| formula | symmetry | system | theory | remark | result |
|---|---|---|---|---|---|
| monoclinic TbNbO4 | - | - | DFT-PBEsol | - | magnetic moment per atom 1.00 μB/atom |
| MgRh3B | C2 | zinc dopant on a magnesium site (Zn_Mg), 1 in every 6 substituted | HSEsol | - | average DOS within approximately ±0.4 eV of the Fermi level 0.491 states/eV per atom |
| HfTi2C2N | I4mm | (110) surface, 8.8 Å film | HSE03+SOC | - | calculated VBM–CBM gap 0.00 eV |
| In2Al3P5 | C2 | tin dopant on an indium site (Sn_In), 1 in every 6 substituted | optB88-vdW | - | calculated max. energy gap near EF 1.542 eV; calculated ε(lowest unoccupied) − ε(highest occupied) 0.000 eV |
| ZrCoZn | P-62m | - | DFT-PBEsol | - | average DOS within approximately ±0.2 eV of the Fermi level 0.896 states/eV per atom; shear modulus (VRH average) 39.91 GPa; Young's modulus (Voigt–Reuss–Hill average) 110.1 GPa; elastic stiffness constant C11 195.0 GPa; elastic stiffness constant C12 131.2 GPa; elastic stiffness constant C13 139.9 GPa |
| SrRhGeSi2 | I4mm | - | DFT-r2SCAN | - | lattice constant a 4.282 angstrom; lattice constant c 10.22 angstrom |
| In3PSb2(010) slab | Cm | 6.7 Å slab | optPBE-vdW | - | ionisation energy 4.82 eV |
| Si | P21/m | (010) surface, 9.6 Å film, hydrogen-capped | r2SCAN+rVV10 | - | ionisation energy 5.11 eV |
| WMo2S6 | Cm | neutral sulfur-site vacancy (V_S) (site 2 of 4), 36 atoms per supercell, pure elements as reference | N12 | doubtful: it includes the strain energy of another functional's geometry | ΔEf 2.95 eV |
| CoSn2 | - | (100) film, about 13 Å thick | DFT-PBEsol | - | lattice constant a 5.399 angstrom; cell length b 6.278 angstrom; average nearest-neighbor distance 2.585 angstrom; height difference Δz between the highest and lowest atoms 11.60 angstrom |
| NaLi2InF6 | R3 | magnesium dopant on a lithium site (Mg_Li) (site 1 of 2), 1 in every 8 substituted | PET-OMat-S (machine-learned potential) | - | substitution energy -0.49 eV |
| Ta3AlC2 MAX phase | - | hafnium dopant on a tantalum site (Hf_Ta) (3-fold site), doped with 16.7% hafnium | MS2 | - | average DOS within approximately ±0.4 eV of the Fermi level 0.290 states/eV per atom |